| crystal | space group | system | theory | remark | isotropic ¹⁷⁷Hf hyperfine coupling a [MHz] | axial ¹⁷⁷Hf hyperfine coupling b (A∥ = a + 2b) [MHz] |
|---|---|---|---|---|---|---|
| ZrHfO$_4$ | Pc, no. 7 | Rh on the Hf site, polar orthorhombic phase, Hf and Zr in alternate (001) planes, charge +1, spin 1, about C1 symmetry, nucleus: Hf with 7 O at 2.02 to 2.40 Å, 3.43 Å from the atom with the most spin | DFT-HSE06 | hardly checked against measurements for such a metal; the isotropic part lacks core polarization | 3.29 | 0.55 |
| monoclinic HfO2 | P21/c | C on O's site next to Sc on Hf's site, charge +1, spin 1, on the O site with 3 Hf at a mean 2.08 Å, about C1 symmetry, nucleus: Hf with 6 O at 2.04 to 2.27 Å and 1 C at 2.46 Å, 2.46 Å from the atom with the most spin | DFT-HSE06 | the ground state is unsure; the isotropic part lacks core polarization | 49.9 | 4.76 |
| HfSiO$_4$ | I4$_1$/amd, no. 141 | P on the Si site adjacent to Ti on the Hf site, charge 0, spin 1/2, about C2v symmetry, nucleus: Hf with 8 O at 2.11 to 2.27 Å, 3.71 Å from the atom with the most spin, mean of 2 alike | DD-PBE0 on HSE06 geometries | hardly checked against measurements for such a metal; the isotropic part lacks core polarization | 3.47 | 0.33 |